| formula | symmetry | system | method | result |
|---|---|---|---|---|
| MgS$_4$SbZn$_2$ | I-42m, no. 121 | - | r2SCAN+SOC | mean density of states in a window of roughly ±0.2 eV centred on E$_F$ 0.654 states/eV per atom |
| ZrRh$_2$ intermetallic | P6$_3$/mmc, no. 194 | on the lattice of NbRh2 | r2SCAN+rVV10 | mean density of states in a window of roughly ±0.2 eV centred on E$_F$ 0.470 states/eV per atom |
| RuPt$_2$Zn intermetallic | P4/mmm, no. 123 | - | r2SCAN meta-GGA | mean density of states in a window of roughly ±0.2 eV centred on E$_F$ 0.866 states/eV per atom; Fermi velocity averaged over the Fermi surface 3.894 10⁵ m/s; direction-averaged Drude plasma frequency 5.709 eV; Drude plasma frequency for light polarized in the basal plane 5.664 eV; bare c-axis plasma frequency ω$_p$,c 5.797 eV; orientationally averaged ρλ figure of merit 7.548 10⁻¹⁶ Ω m² |
| zirconium niobium nitride ZrNbN$_2$ | P4/mmm, no. 123 | - | DFT-LDA | mean density of states in a window of roughly ±0.2 eV centred on E$_F$ 0.437 states/eV per atom; Fermi velocity averaged over the Fermi surface 8.480 10⁵ m/s |
| HfPd intermetallic | Cmcm, no. 63 | - | HSE06 hybrid DFT | mean density of states in a window of roughly ±0.2 eV centred on E$_F$ 0.465 states/eV per atom; Fermi velocity averaged over the Fermi surface 3.850 10⁵ m/s |
| VIrPd intermetallic | P6$_3$/mmc, no. 194 | - | HSE06 hybrid DFT | mean density of states in a window of roughly ±0.2 eV centred on E$_F$ 0.507 states/eV per atom; isotropic shear modulus μ (Hill approximation) 76.01 GPa; VRH Young's modulus 208.8 GPa; elastic stiffness c11 393.7 GPa; elastic stiffness c12 291.6 GPa; elastic stiffness c13 141.1 GPa |
| barium indium oxide Ba$_3$InO | Pm-3m, no. 221 | +1% biaxial strain in the (001) plane | HSE06 hybrid DFT | mean density of states in a window of roughly ±0.2 eV centred on E$_F$ 0.877 states/eV per atom |
| Zr$_4$Nb$_3$ intermetallic | I4/mmm, no. 139 | - | r2SCAN+SOC | mean density of states in a window of roughly ±0.2 eV centred on E$_F$ 1.825 states/eV per atom |
| Zr$_2$TaRh intermetallic | P4/mmm, no. 123 | on the lattice of Ti2TaRh | rev-vdW-DF2 | mean density of states in a window of roughly ±0.2 eV centred on E$_F$ 0.783 states/eV per atom; Fermi velocity averaged over the Fermi surface 4.587 10⁵ m/s |
| BaCuZnIn intermetallic | R3m, no. 160 | - | DFT (PBEsol) | mean density of states in a window of roughly ±0.2 eV centred on E$_F$ 0.697 states/eV per atom; Fermi velocity averaged over the Fermi surface 4.247 10⁵ m/s |
| hafnium zirconium carbide HfZr$_2$C | Cmmm, no. 65 | - | WC | mean density of states in a window of roughly ±0.2 eV centred on E$_F$ 0.605 states/eV per atom; Fermi velocity averaged over the Fermi surface 3.892 10⁵ m/s |
| SnCo3Ge2 | P6/mmm | - | PBEsol+SOC | mean density of states in a window of roughly ±0.2 eV centred on E$_F$ 0.400 states/eV per atom |